Computed values

According to RPA+rSE@PBEsol//r2SCAN+rVV10, RuO4 adsorbed on the α-cristobalite SiO2 (101) surface with 2.4 OSiMe3 nm⁻² and 2.4 OH nm⁻² (molecular adsorption, coverage 0.61 nm⁻²) (remark: not checked against measurements; one of several forms of this termination; at best metastable, as a reacted form is lower in r2SCAN+rVV10) has an adsorption energy (negative if bound) of -0.57 eV.
At the HSE06 hybrid DFT level, an interstitial vanadium atom in Si (ground-state configuration in each charge state) (remark: the spin is unsure; a doubtful electronic state) shows a change in formation energy at a hydrostatic volume change of -1.5% (charge +1, Fermi level at the valence band top) of 69 meV, a change in formation energy at a hydrostatic volume change of +1.5% (charge +1, Fermi level at the valence band top) of -66 meV, a change in formation energy at -2% biaxial strain in the (001) plane (charge +1, Fermi level at the valence band top) of 196 meV, a change in formation energy at +2% biaxial strain in the (001) plane (charge +1, Fermi level at the valence band top) of 46 meV, a change in formation energy at -1% strain under uniaxial stress along [110] (charge +1, Fermi level at the valence band top) of 98 meV and a change in formation energy at +1% strain under uniaxial stress along [110] (charge +1, Fermi level at the valence band top) of 14 meV.
According to r2SCAN+rVV10, an unsupported 8-cation-layer ZrO2 (-101) slab cleaved from the monoclinic P21/c phase (35 Å² surface cell, 1 NH3 added to each of the top and bottom faces) (remark: not checked against measurements) has a change from the bulk in the spacing between cation layers 1 and 2 (counted from the surface, mean of both faces) of -6.5 %, a change from the bulk in the spacing between cation layers 2 and 3 (counted from the surface, mean of both faces) of -0.7 %, a change from the bulk in the spacing between cation layers 3 and 4 (counted from the surface, mean of both faces) of 0.9 % and a change from the bulk in the spacing between cation layers 4 and 5 (counted from the surface, mean of both faces) of -1.0 %.
According to r2SCAN with a full core hole, an O atom (neighbours Zn at 1.98 Å (which has 4 O), In at 2.08 Å (5 O), In at 2.13 Å (4 O), Ga at 2.32 Å (4 O); 2.23 Å from the defect) at an O vacancy (charge 0; the missing O was bonded to 1 In, 2 Ga and 1 Zn; nearest metals Ga at 1.5 Å, Ga at 1.7 Å, Zn at 2.2 Å, In at 2.4 Å and Ga at 3.5 Å) in amorphous form of InGaZnO4 (1 eV broadening, energies calibrated against the measured ZnO peak) (remark: not checked against measurements; a learned potential made the glass) has a peak cross-section of the O K-edge absorption (1st of 3 peaks) of 1.12 Mb, a peak cross-section of the O K-edge absorption (2nd of 3 peaks) of 0.72 Mb and a peak cross-section of the O K-edge absorption (3rd of 3 peaks) of 0.56 Mb.
According to CCSD(T)//ωB97X-D3(BJ), the gas-phase ion-pair formation e⁻ + GaMe(NH2) → Ga(NH2)⁺ + CH3⁻ + e⁻ (remark: not checked against measurements) has a thermochemical threshold energy at 0 K of 9.62 eV.
At the r2SCAN on r2SCAN+rVV10 geometries level, one Ne atom in amorphous HfO2 (remark: not checked against measurements; a learned potential made the glass; in some cells the gas only turns or shifts at the saddle, or a lower path may be missing, or a structure isn't fully relaxed) shows a barrier to diffusion (highest point of the easiest path through the glass, relative to the lowest site, median over 5 cells) of 2.14 eV.
According to optB88-vdW//rev-vdW-DF2, the reaction CH2CCH* → CH2C* + CH* on Al-terminated θ-CuAl2(001) (remark: the same calculation in rev-vdW-DF2 missed its lab check) has an activation barrier from the adsorbed reactant of 1.77 eV.
According to r2SCAN+rVV10, one Ag atom on free-standing graphene with a divacancy (where it lands) (remark: this method missed its lab check) has a distance from the sheet's mid-plane of 1.78 Å.
According to harmonic transition-state theory on optB88-vdW//rev-vdW-DF2, SiCH3* → CH3* + Si* on Mo(110) already carrying 12.5 × 10¹⁴ C adatoms/cm² (simulation cell of 1.12 nm² in the surface plane) (remark: the same calculation in rev-vdW-DF2 missed its lab check on clean surfaces' barriers; the surface itself rearranges; the layer rearranges into a lower form than its reference; the layer has a lower arrangement that the search missed; the barrier may be too high, as the path starts above the reactants' lowest state; counts from the reactant's rearranged layer; the top may be too high, as its layer is in a higher form than the reactant's; may include a further rebuilding of the surface; the barrier may be too low, as DFT didn't follow the whole path) has a log10 of the forward rate constant in s⁻¹ (200 °C) of -6.3, a log10 of the forward rate constant in s⁻¹ (300 °C) of -3.0 and a log10 of the forward rate constant in s⁻¹ (400 °C) of -0.7.
According to HSE06 hybrid DFT, tantalum atom replacing hafnium in a free-standing 1T-HfSe2 monolayer (remark: such sites, shapes and spins missed their lab check) has a net spin moment (charge +1) of 0.0 μB, a distance from the Ta atom to its nearest neighbour, Se (charge +1) of 2.58 Å, a Bader charge of the Ta atom (charge +1) of 2.06 e, a net spin moment (charge 0) of 1 μB, a distance from the Ta atom to its nearest neighbour, Se (charge 0) of 2.59 Å and a Bader charge of the Ta atom (charge 0) of 1.88 e.
According to r2SCAN meta-GGA, Mg-Ta co-doped wurtzite AlN with 4.17% Mg and 2.08% Ta on the cation sites (zero stress, single Al45Mg2TaN48 SQS, lowest-energy unconstrained switching path found, 48 f.u. reversed) (remark: not checked against measurements) has a switching barrier of 85.2 meV per formula unit.
At the r2SCAN+rVV10//rev-vdW-DF2 level, the reaction Rh(hfac)(CO)2(g) + 15/2 H2O2(g) → Rh(s) + 2 CF2O(g) + 5 CO2(g) + 7 H2O(g) + 2 HF(g) (hfac: hexafluoroacetylacetonate) (remark: this method missed its lab check, putting depositions too far uphill) shows an electronic reaction energy of -25.02 eV, a reaction free energy with each gas at 1 bar (200 °C) of -30.29 eV, a reaction free energy with each gas at 1 bar (300 °C) of -31.32 eV and a reaction free energy with each gas at 1 bar (400 °C) of -32.34 eV.
According to transition-state theory on optB88-vdW//r2SCAN+rVV10, the reaction Hf(NEtMe)4 → C12H31HfN4* + H* (by C-H scission; Hf(NEtMe)4 = tetrakis(ethylmethylamido)hafnium) at a full inhibitor layer of bis(dimethylamino)dimethylsilane (bound by SiMe2(NMe2)2 → SiC6H17N2* + ½ H2; 1.9 per nm²), less one molecule per cell, on bare Ru(0001) (1.57 nm² cell, gas at 10 Pa) (remark: not checked against measurements; assumes that the H is carried off; with estimated vibrations) has a log10 of the net rate per site in s⁻¹, ignoring competing reactions (150 °C) of 1.1, a log10 of the net rate per site in s⁻¹, ignoring competing reactions (250 °C) of 0.5 and a log10 of the net rate per site in s⁻¹, ignoring competing reactions (350 °C) of -0.7.
According to DFT (PBEsol), tetragonal (P42/nmc) ZrO2 with Cr on 18.8% of the cation sites and compensating vacancies on 4.69% of the O sites (stress-free, one quasi-random Zr26Cr6O61 cell) (remark: not checked against measurements; the tetragonal cell is distorted, and is tetragonal only on average) has a mean optical permittivity of 5.97.
According to HSE06 (partly with r2SCAN force constants) + T-matrix and Boltzmann transport, H at the O position (HO) in ZnO (+1 charge state, 1 × 10²⁰ defects per cm³, excluding scattering by free carriers, isotropic average) (remark: the same calculation in r2SCAN missed its lab check on dopants that give free carriers; the defect's scattering is probably a little low; rough, as an atom is too loosely held to be harmonic) has a reduction of the lattice thermal conductivity at 300 K of 47 % and an added thermal resistivity at 300 K of 16 m K/kW.
According to rev-vdW-DF2//r2SCAN+rVV10, the reaction Br(g) → Br(surface) on Br/NiAl(110) with 4.3 Br atoms nm⁻² adsorbed on the originally clean surface (lateral cell area of 0.92 nm²) (remark: r2SCAN+rVV10 missed its lab check) has a mean reaction energy (from zero up to this coverage) of -2.94 eV.